DFT results

Within scalar-relativistic ωB97M-V, the Ba–Ba pair (neutral atoms, isolated) (lowest state identified, spin-unrestricted SCF) (remark: unlike r2SCAN's) is found to have a N↑ − N↓ at 1.3 Å separation of 2, a N↑ − N↓ at 1.4 Å separation of 4, a N↑ − N↓ at 1.5 Å separation of 2 and a N↑ − N↓ at 1.6 Å separation of 2.
the MoCp2H2/N2O thermal ALD process for Mo on Mo(110) (doses: 10 Pa for 2 s then 100 Pa for 10 s, with 5 s purges) was studied in a mean-field microkinetic model on RPBE//rev-vdW-DF2 (worse than guessing on published processes) (remark: this model missed its lab check; the model has no sink for the precursor's carbon, so any that stays limits growth; saturation is unsure, as dense layers rebuild the surface; no growth of Mo, with solid Mo4O11 favoured; that may be false, as this functional puts deposition too far uphill; not yet steady), where its net growth per cycle (GPC) of Mo at 100 °C equals 0.15 atoms/nm².
Within HSE06 hybrid DFT, cerium-doped tetragonal-phase HfO2 (P42/nmc), doping level 25% of cation sites (relaxed lattice parameters and positions (zero stress), one Hf24Ce8O64 SQS, no configurational averaging) (remark: not checked against measurements; the tetragonal cell is distorted, and is tetragonal only on average; the cell is held, and may deform if free) is found to have a mean optical dielectric constant of 4.72.
An N vacancy (charge -1; 1.4 Å into the amorphous Si3N4 from the interface at the N face (000-1) of Al0.25Ga0.75N; nearest its centre are Si at 1.0 Å, Si at 1.7 Å and Si at 2.0 Å) in a stack of Si3N4/Al0.25Ga0.75N stack with interfaces on the polar Al0.25Ga0.75N faces was studied in PBEsol on HSE06 geometries (remark: atoms' shifts narrowly missed their lab check; one small model of the interface), where its change in initial-state N 1s binding energy caused by the defect at one atom 3.2 Å from its centre equals -0.19 eV, its change in initial-state Al 2p binding energy caused by the defect at one atom 3.2 Å from its centre equals -0.37 eV, its change in initial-state N 1s binding energy caused by the defect at one atom 3.3 Å from its centre equals -0.58 eV and its change in initial-state Ga 2p binding energy caused by the defect at one atom 3.4 Å from its centre equals -0.31 eV.